{"compound": "monoclinic K₄NaLiB₂P₄", "space_group": "#8", "method": "HSE06", "onset of strong absorption (10 per μm) [eV]": 2.996, "reflectance at 589 nm [%]": 17.64, "refractive index at 589 nm": 2.448, "extinction coefficient at 589 nm": 0.000, "refractive index at 193 nm": 1.776, "extinction coefficient at 193 nm": 1.170}
{"compound": "cubic calcium titanium trioxide", "method": "HSEsol", "onset of strong absorption (10 per μm) [eV]": 4.126, "reflectance at 589 nm [%]": 14.43, "refractive index at 589 nm": 2.225, "extinction coefficient at 589 nm": 0.000, "refractive index at 193 nm": 2.105, "extinction coefficient at 193 nm": 1.500, "lab value": "CaTiO3 (perovskite, optically isometric): refractive index = 2.38 (at 589 nm, stabilised by a few per cent calcium aluminate in solid solution)"}
{"compound": "SiSn", "space_group": "P63mc", "method": "PBEsol", "onset of strong absorption (10 per μm) [eV]": 1.641, "reflectance at 589 nm [%]": 47.25, "refractive index at 589 nm": 5.079, "extinction coefficient at 589 nm": 1.250, "refractive index at 193 nm": 0.675, "extinction coefficient at 193 nm": 2.272}
{"compound": "monoclinic Rb₂PbCd₂Se₄", "space_group": "#12", "system": "at a pressure of 6 GPa", "method": "PBEsol", "onset of strong absorption (10 per μm) [eV]": 2.482, "reflectance at 589 nm [%]": 30.07, "refractive index at 589 nm": 3.407, "extinction coefficient at 589 nm": 0.254, "refractive index at 193 nm": 1.542, "extinction coefficient at 193 nm": 2.140}
{"compound": "monoclinic PbN₃Br", "space_group": "#11", "system": "using the PbN₃Cl cell parameters", "method": "MS1", "onset of strong absorption (10 per μm) [eV]": 3.190, "reflectance at 589 nm [%]": 21.00, "refractive index at 589 nm": 2.692, "extinction coefficient at 589 nm": 0.000, "refractive index at 193 nm": 1.581, "extinction coefficient at 193 nm": 1.774}
{"compound": "Sc3SbSe2Te4", "space_group": "Pm", "method": "r2SCAN+D3(BJ)", "onset of strong absorption (10 per μm) [eV]": 1.774, "reflectance at 589 nm [%]": 44.25, "refractive index at 589 nm": 4.366, "refractive index at 193 nm": 1.416, "extinction coefficient at 193 nm": 1.436}
{"compound": "ZnGeP2", "space_group": "Pmm2", "method": "r²SCAN", "onset of strong absorption (10 per μm) [eV]": 1.992, "reflectance at 589 nm [%]": 32.15, "refractive index at 589 nm": 3.542, "extinction coefficient at 589 nm": 0.501, "refractive index at 193 nm": 1.564, "extinction coefficient at 193 nm": 2.741, "lab value": "ZnGeP2 (chalcopyrite, I-42d): refractive index = 3.09"}
{"compound": "SiNH6F", "space_group": "R3m", "method": "r2SCAN-L", "onset of strong absorption (10 per μm) [eV]": 6.737, "reflectance at 589 nm [%]": 4.859, "refractive index at 589 nm": 1.566, "extinction coefficient at 589 nm": 0.000, "refractive index at 193 nm": 1.953, "extinction coefficient at 193 nm": 0.097}
{"compound": "rhombohedral Ge₂O₃H₂", "space_group": "#148", "method": "r2SCAN+D3(BJ)", "onset of strong absorption (10 per μm) [eV]": 5.650, "reflectance at 589 nm [%]": 7.242, "refractive index at 589 nm": 1.736, "extinction coefficient at 589 nm": 0.000, "refractive index at 193 nm": 2.152, "extinction coefficient at 193 nm": 0.471}
{"compound": "rhombohedral Ag₃TiF₇", "space_group": "#160", "method": "BEEF-vdW", "onset of strong absorption (10 per μm) [eV]": 2.547, "reflectance at 589 nm [%]": 13.95, "refractive index at 589 nm": 2.189, "extinction coefficient at 589 nm": 0.066, "refractive index at 193 nm": 1.898, "extinction coefficient at 193 nm": 0.649}
{"compound": "rhombohedral Ca₃Sn₂GeF₁₈", "space_group": "#155", "method": "PBEsol", "onset of strong absorption (10 per μm) [eV]": 6.451, "reflectance at 589 nm [%]": 3.741, "refractive index at 589 nm": 1.480, "extinction coefficient at 589 nm": 0.000, "refractive index at 193 nm": 1.746, "extinction coefficient at 193 nm": 0.144}
{"compound": "trigonal LaScAl₂O₆", "space_group": "#164", "system": "+1.5% strain applied along the [112̄0] axis", "method": "QSGW", "onset of strong absorption (10 per μm) [eV]": 7.194, "reflectance at 589 nm [%]": 8.439, "refractive index at 589 nm": 1.819, "extinction coefficient at 589 nm": 0.000, "refractive index at 193 nm": 2.099, "extinction coefficient at 193 nm": 0.000}
{"compound": "HgTe", "space_group": "P3221", "system": "-3.6% uniaxial strain along [0001], other dimensions held", "method": "HSE03", "onset of strong absorption (10 per μm) [eV]": 2.021, "reflectance at 589 nm [%]": 49.55, "refractive index at 589 nm": 5.608, "extinction coefficient at 589 nm": 0.894, "refractive index at 193 nm": 1.092, "extinction coefficient at 193 nm": 1.677, "lab value": "unstrained HgTe (F-43m): refractive index = 3.7"}
{"compound": "monoclinic Ga₂SeSTe", "space_group": "#9", "system": "sheared by +4.5% between the [010] and [001] axes", "method": "B1WC", "onset of strong absorption (10 per μm) [eV]": 3.198, "reflectance at 589 nm [%]": 21.04, "refractive index at 589 nm": 2.695, "extinction coefficient at 589 nm": 0.000, "refractive index at 193 nm": 2.337, "extinction coefficient at 193 nm": 2.100}
{"compound": "tetragonal BeAg₂F₄", "space_group": "#121", "method": "HSE06", "onset of strong absorption (10 per μm) [eV]": 6.265, "reflectance at 589 nm [%]": 4.819, "refractive index at 589 nm": 1.563, "extinction coefficient at 589 nm": 0.000, "refractive index at 193 nm": 1.853, "extinction coefficient at 193 nm": 0.190}
{"compound": "trigonal cadmium monoxide (CdO)", "space_group": "#156", "method": "r²SCAN", "onset of strong absorption (10 per μm) [eV]": 1.778, "reflectance at 589 nm [%]": 13.75, "refractive index at 589 nm": 1.984, "extinction coefficient at 589 nm": 0.544, "refractive index at 193 nm": 1.721, "extinction coefficient at 193 nm": 0.584, "lab value": "CdO (NaCl type, Fm-3m): refractive index = 2.49 (average over various wavelengths)"}